Computed values

single Sr atom on free-standing ML 1T-HfS2 with a top-bottom S vacancy pair at the shortest possible separation, adsorption geometry, 46-atom sheet under periodic boundary conditions by HSE06+rVV10 on r²SCAN+rVV10 geometries (remark: the spin state depends on the k-mesh) → highest occupied molecular orbital (HOMO) energy with respect to the vacuum on the atom's side of the sheet -3.96 eV, energy of the lowest unoccupied state referenced to the atom-side vacuum level -3.68 eV
isolated Sc atom on defective free-standing ML GaSe (one V_Se, upper face), as adsorbed, incident from above, supercell with 63 atoms in the sheet by HSE06+rVV10 on r²SCAN+rVV10 geometries → highest occupied molecular orbital (HOMO) energy with respect to the vacuum on the atom's side of the sheet -5.02 eV, energy of the lowest unoccupied state referenced to the atom-side vacuum level -3.74 eV
one Cs atom on a perfect GaSe monolayer without a substrate, adsorption geometry, 64-atom sheet under periodic boundary conditions by r²SCAN+rVV10 (remark: the spin state depends on the k-mesh) → highest occupied molecular orbital (HOMO) energy with respect to the vacuum on the atom's side of the sheet -2.20 eV, energy of the lowest unoccupied state referenced to the atom-side vacuum level -2.13 eV